CoNbAs [Pnma], (100) surface; r2SCAN meta-GGA; work function φ 3.92 eV
GeSiS3 [P21/c], gap: HSE06, wavelength: 193, period: 100, width: 30, height: 300; Meep, on r2SCAN with the gap of HSE06 (remark: a lower bound); wire-grid polarizer extinction ratio at 193 nm 58.4 dB
ZrRh [Cmcm]; r2SCAN meta-GGA; relative width of the superconducting gap distribution on the Fermi surface in r2SCAN, with any spin-orbit coupling correction 74 %; clean-limit λL (r2SCAN, SOC-corrected where applicable) 55 nm; clean-limit coherence length (r2SCAN, with any SOC correction) 274 nm; λ⟨ω²⟩ (r2SCAN, with any SOC correction) 131 meV²; ωln 12.9 meV
Ir3Ti4 [P-1], (11-1) surface; r2SCAN meta-GGA; E_surf 2.13 J/m^2
Cu2CdGeTe3S [Cm]; r2SCANh; cell volume per atom 26.1 Å3/atom
Zr2Te3 [C2/m]; r2SCAN meta-GGA; imaginary part of the interband dielectric function averaged over 800–2500 nm 17.2; mean absorption cross section per unit volume of a small sphere in water at wavelengths from 700 to 1350 nm 11.4 μm² per μm³; mean absorption cross section per unit volume of a small sphere in water at wavelengths from 400 to 700 nm 15.4 μm² per μm³
Mn2Ir [Cmcm]; r2SCAN meta-GGA; net magnetization 0.00 Bohr magnetons per atom
fergusonite LaNbO4 [C2/c]; a fit to the RPA's screening (on r2SCAN's bands); reciprocal screening length 1.42 Å⁻¹
ordered ZnSn0.5Ge0.5N2 [Pmn21]; Boltzmann equation in r2SCAN; r2SCAN BTE coherent share of κ_lat at room temperature 0.39 %; κL,max/κL,min at room temperature (r2SCAN, BTE) 1.21; lattice thermal conductivity along the least conductive direction at room temperature (BTE, r2SCAN) 39.21 W/(m K); ⟨Γ/ω⟩ (phonon BTE, r2SCAN, 300 K) 0.57 %; κl,avg at room temperature (r²SCAN) 44.68 W/(m K)
K2Zn2O3 [P21/c]; HSE06 with spin-orbit coupling where it matters, at 300 K; HSE06 electron DOS mass 0.31 mₑ
Cu3SnP7 [P21/m]; r2SCAN meta-GGA; net magnetization 0.00 Bohr magnetons per atom
Ca4GeN4 [P21/c]; HSE06 hybrid DFT; calculated bandgap energy 2.46 eV
Ag2CdSiS4 [Pc]; r2SCAN+rVV10; rigidity modulus 15 GPa; modulus of elasticity 41 GPa
InSb2Te [P-3m1], gap: HSE06, wavelength: 248, period: 100, width: 30, height: 150; r2SCAN, with independent particles; film refractive index at 248 nm 1.66; optical constant k of the film at 248 nm 2.58
InYSe3 [R3m]; r2SCAN+rVV10; rigidity modulus 19 GPa; modulus of elasticity 47 GPa
Al2Sr3O6 [R-3m], element: O; HSE06, with a core hole and no reference; mean O 1s core-level binding energy from HSE06 core-hole calculations 526.77 eV
CuTa2 [I4/mmm]; r2SCAN meta-GGA; mass per unit volume 14.70 g/cm3; E_compound − E_competing phases 177 meV atom⁻¹; cohesive energy of the solid 6.43 eV/atom; electronic DOS g(EF) 0.69 per eV per atom
Ga2TeS2 [I41md]; r2SCAN+rVV10; net magnetization 0.00 Bohr magnetons per atom
molybdenite (MoS2) [P63/mmc]; a thermal average over PBEsol's bands (fitted to HSE06's); m*h,cond (HSE06 bands) 0.742 mₑ
hexagonal Y2O2S [P-3m1]; derived from AMSET without the carriers' screening of phonons (r2SCAN's bands fitted to HSE06's, with spin-orbit coupling), and from the phonons' Boltzmann equation (r2SCAN+rVV10); p-type zT_max at 600 K with κ_lat extrapolated from 300 K 0.0362
AgAl3As2Te2 [P-4m2], (001) surface; r2SCAN meta-GGA; valence band maximum below the vacuum level 4.63 eV
ZnNa2SiO4 [Pc]; HSE06 hybrid DFT; calculated bandgap energy 5.06 eV
Mo3B4 [Immm]; linear response in r2SCAN; dimensionless e-ph coupling constant 0.85
α-SnSe [Pnma], gap: HSE06, wavelength: 589, thickness: 500; an independent-particle absorption spectrum (r2SCAN+rVV10, shifted to HSE06's gap); calculated absorption onset offset E_onset − Eg 0.36 eV; index of refraction n for 589 nm light 5.09; birefringence at 589 nm 0.704 [experiment: refractive index 3.8 (at 589 nm)]